Crystal	Theory	Remark	Result
single Rh adatom on a pseudomorphic Rh overlayer one atomic layer thick on Cu(111)	transition-state theory on RPBE	not checked against measurements; the program warned about an electronic state; the added element's arrangement is assumed; the prefactor is assumed, and may be tenfold off; only a scale, as the barrier is under 3 kT	rate per path of hopping in the easiest direction (250 °C) 5.6e+11 s⁻¹; rate per path of hopping in the easiest direction (400 °C) 1.4e+12 s⁻¹
Mo/Pt(2 ML)/Ru(0001) (single adatom, pseudomorphic film)	transition-state theory on PBEsol with r2SCAN+rVV10's prefactor	not checked against measurements; the adatom is metastable, as it's lower once it enters or rearranges the surface; functionals disagree on its spin; the added element's arrangement is assumed	rate per path of hopping in the easiest direction (25 °C) 4.1e+09 s⁻¹; rate per path of hopping in the easiest direction (100 °C) 1.5e+10 s⁻¹; rate per path of hopping in the easiest direction (250 °C) 6.4e+10 s⁻¹
a single W adatom on W(100)	transition-state theory on RPBE with r2SCAN+rVV10's prefactor	the same calculation in r2SCAN+rVV10 missed its lab check on barriers; probably depends on the cell's size	rate per path of hopping in the easiest direction (25 °C) 5.2e-21 s⁻¹; rate per path of hopping in the easiest direction (100 °C) 1.9e-14 s⁻¹; rate per path of hopping in the easiest direction (250 °C) 6e-07 s⁻¹; rate per path of hopping in the easiest direction (400 °C) 0.0086 s⁻¹
W adatom on Mo(110)	transition-state theory on r2SCAN+rVV10	this method missed its lab check on barriers	rate per path of hopping in the easiest direction (25 °C) 1.3 s⁻¹; rate per path of hopping in the easiest direction (100 °C) 360 s⁻¹; rate per path of hopping in the easiest direction (250 °C) 210000 s⁻¹; rate per path of hopping in the easiest direction (400 °C) 7e+06 s⁻¹
single Al adatom on Si(100)-(2×1):Cl (1 Cl per Si dimer atom)	transition-state theory on HSE06//r2SCAN+rVV10 with r2SCAN+rVV10's prefactor	the same calculation in r2SCAN+rVV10 missed its lab check on barriers; a lower site between the capping atoms may have been missed; may depend on the cell and k-mesh	rate per path of hopping in the easiest direction (25 °C) 2.6e+07 s⁻¹; rate per path of hopping in the easiest direction (100 °C) 2.2e+08 s⁻¹; rate per path of hopping in the easiest direction (250 °C) 2.6e+09 s⁻¹; rate per path of hopping in the easiest direction (400 °C) 9.9e+09 s⁻¹
single Ru adatom on Ta(110) with Cr in a quarter of its top layer	transition-state theory on r2SCAN+rVV10 with PBEsol's prefactor	not checked against measurements; the program warned about an electronic state; the added element's arrangement is assumed	rate per path of hopping in the easiest direction (25 °C) 2.8e-05 s⁻¹; rate per path of hopping in the easiest direction (100 °C) 0.067 s⁻¹; rate per path of hopping in the easiest direction (250 °C) 490 s⁻¹; rate per path of hopping in the easiest direction (400 °C) 67000 s⁻¹